- densified non-crystalline SiO2, one CO2 molecule, at the saddle point of the hop through one cell's limiting aperture, a ring window of 9 Si and 9 O atoms, centered 1.95 Å from the closest atom of the undeformed glass, nearest contact C–O 2.35 Å: r²SCAN+rVV10 (remark: the glass is a bond-switching model) harmonic wavenumber of the guest with the glass held still (7th highest mode) 200 cm-1, harmonic wavenumber of the guest with the glass held still (8th highest mode) 180 cm-1
- H-free amorphous silicon oxycarbide with 9 at.% C (Si42C10O64 model), one CH4 molecule, at the saddle point of the hop through one cell's limiting aperture, a ring window of 7 Si and 7 O atoms, centered 2.31 Å from the closest atom of the undeformed glass, nearest contact H–O 2.12 Å: r²SCAN+rVV10 (remark: the glass is a bond-switching model) harmonic wavenumber of the guest with the glass held still (highest mode) 3360 cm-1, harmonic wavenumber of the guest with the glass held still (2nd highest mode) 3270 cm-1, harmonic wavenumber of the guest with the glass held still (3rd highest mode) 3200 cm-1, harmonic wavenumber of the guest with the glass held still (4th highest mode) 3080 cm-1, harmonic wavenumber of the guest with the glass held still (5th highest mode) 1590 cm-1, harmonic wavenumber of the guest with the glass held still (6th highest mode) 1560 cm-1
- Ta2O5 with an amorphous structure, one Ar atom, solute at rest in its lowest-energy site in one amorphous cell, centred 2.82 Å from the nearest atom of the solute-free host, minimum solute–host separation r(Ar–O) = 2.92 Å: r²SCAN+rVV10 (remark: a learned potential made the glass) harmonic wavenumber of the guest with the glass held still (highest mode) 160 cm-1, harmonic wavenumber of the guest with the glass held still (2nd highest mode) 110 cm-1, harmonic wavenumber of the guest with the glass held still (3rd highest mode) 70 cm-1
- C96H54 model of a-C:H at 36 at% H, one NH3 molecule, static, min.-energy site, 1 cell, d(center–nearest atom) = 2.6 Å in pristine glass, min. contact d(H···H) = 2.43 Å: r²SCAN+rVV10 (remark: the glass is a bond-switching model; for the intact gas, which may also react with the glass) harmonic wavenumber of the guest with the glass held still (7th highest mode) 270 cm-1, harmonic wavenumber of the guest with the glass held still (8th highest mode) 220 cm-1, harmonic wavenumber of the guest with the glass held still (9th highest mode) 190 cm-1, harmonic wavenumber of the guest with the glass held still (10th highest mode) 90 cm-1, harmonic wavenumber of the guest with the glass held still (11th highest mode) 70 cm-1